First-principles data

tetragonal CuV$_2$Sb$_3$ (P-4m2) was studied in r²SCAN, where its elastic constant (C11) equals 185 GPa, its elastic constant (C12) equals 87.3 GPa, its elastic constant (C13) equals 57.4 GPa, its elastic constant (C33) equals 209 GPa, its elastic constant (C44) equals 67.3 GPa and its elastic constant (C66) equals 105 GPa. orthorhombic MgSrSb$_2$ (Pnma) was studied in r2SCAN+rVV10, where its elastic constant (C44) equals 31.0 GPa, its elastic constant (C55) equals 26.1 GPa and its elastic constant (C66) equals 25.0 GPa. Within r2SCAN+rVV10, hexagonal KAs$_4$O$_6$Br (P6/mmm) is found to have an elastic constant (C11) of 167 GPa, an elastic constant (C12) of 63.3 GPa, an elastic constant (C13) of 10.6 GPa, an elastic constant (C33) of 42.7 GPa and an elastic constant (C44) of 5.1 GPa. Within r²SCAN, monoclinic SnAu$_2$Ag$_8$ (C2/m) is found to have an elastic constant (C46) of 1.4 GPa.